Simulation summary

Compound	Symmetry	Case	Theory	Remark	Result
BaYPd2Al4	Amm2	-	PET-OMAD-S (machine-learned potential)	-	formation energy -0.61 eV per atom
Ta4Ru3Al	P4/mmm	-	HISS	-	density of states within about 0.2 eV of the Fermi level 0.395 states/eV per atom
Zn2Pt3Mo	#123	-	r2SCAN+D3(BJ)-ATM	-	density of states within about 0.2 eV of the Fermi level 0.433 states/eV per atom
ordered Ge0.7Si0.3	#160	+2.4% biaxial strain in the (11-20) plane, other dimensions held	HSEsol	-	calculated band gap 0.75 eV
Al4Ga2P3As3	#156	-	PBEsol	-	volume 21.5 Å³ per atom
AcLi2BSe2S2	#42	-	r2SCAN+D3(BJ)-ATM	-	mean electronic relative permittivity 5.697; long-wavelength refractive index (mean over directions) 2.387
Zn2Cd2BeTe5	#160	-	r2SCAN	doubtful: two programs disagree under PBEsol	lattice constant c 54.30 Å
Nb2ZrSi2C5	#160	-	HSE06	-	density of states within about 0.2 eV of the Fermi level 0.289 states/eV per atom
Cd3Hg3SeTe5	#156	-	r2SCAN	doubtful	mean lattice thermal conductivity at 300 K 0.898 W/(m K); lattice thermal conductivity along the c axis at 300 K 0.770 W/(m K); mean lattice thermal conductivity at 300 K with a single isotope of each element 0.901 W/(m K)
TiMo2Ru	F-43m	at 9 GPa	PBEsol	-	volume 14.3 Å³ per atom
V2DyO6	#162	-	r2SCAN	-	formation energy -2.96 eV per atom
ordered ZnS0.4Se0.6	#44	-	Stillinger-Weber (force field)	-	volume 21.7 Å³ per atom
SrLiAuGeS2Se2	P1	-	PBEsol	-	calculated band gap 0.54 eV
RhSn2	Fm-3m	-	M06-SX	-	density of states within about 0.2 eV of the Fermi level 0.277 states/eV per atom; mean Fermi velocity 11.33 10⁵ m/s
AlNiMoTi	#216	-	SOGGA11	-	density of states within about 0.2 eV of the Fermi level 1.261 states/eV per atom; mean Fermi velocity 2.147 10⁵ m/s
ordered In0.6Ga0.4As0.8P0.2	#8	-	HSE06	-	formation energy -0.38 eV per atom
Mo2TiSiC4	#156	-	TM	-	volume 12.0 Å³ per atom
Hg2ZnTe3	#24	-	r2SCAN	-	density 7.927 g/cm³; mean distance to the nearest neighbour 2.787 Å; lattice constant a 4.449 Å; lattice constant b 7.869 Å; lattice constant c 20.33 Å; mean distance from Zn to its 4 nearest neighbours 2.718 Å
MgCa2H6	#164	-	PBEsol	-	static dielectric constant 29.2
ordered In0.5Al1.5NAs	#156	+1% biaxial strain in the (11-20) plane	PBEsol	-	strain normal to the (11-20) plane -0.952 %
ordered Hf0.5Zr0.25Ti0.25SSe	#12	-	r2SCAN+D3(BJ)	-	lattice constant a 12.05 Å; lattice constant b 7.296 Å; lattice constant c 8.637 Å; density 5.622 g/cm³; mean distance to the nearest neighbour 2.532 Å; β of the conventional cell 133.0 °
SnIr3V2	#123	-	PBEsol	-	volume 14.6 Å³ per atom
W5Nb3	#119	-	BEEF-vdW	-	density of states within about 0.2 eV of the Fermi level 0.465 states/eV per atom
ordered InP0.2Sb0.8	#160	-	PBEsol	-	elastic constant C33 85.61 GPa; elastic constant C44 19.23 GPa; Poisson's ratio (Hill average) 0.298; Vickers hardness (empirical estimate) 3.228 GPa; longitudinal speed of sound in a polycrystal 3.661 km/s; transverse speed of sound in a polycrystal 1.963 km/s